Calculated properties

InAl5P3Sb3 in #156, (0001) in-plane biaxial strain of -0.8%
functional: r²SCAN
remark: doubtful: the gap is so narrow that the bands may be crossed or inverted
calculated bandgap: 0.1 eV

chalcopyrite CdSiAs2, (100) in-plane biaxial strain of -0.75%
functional: revM06
calculated bandgap: 2.8 eV
measured: unstrained CdSiAs2 (chalcopyrite, I-42d): band gap = 1.55 eV (298 K, direct)

CrRh in #166
functional: SCAN
remark: not the ground state; doubtful
calculated bandgap: 0.0 eV

Rh2Pd in #164
functional: PBEsol+SOC
calculated bandgap: 0.0 eV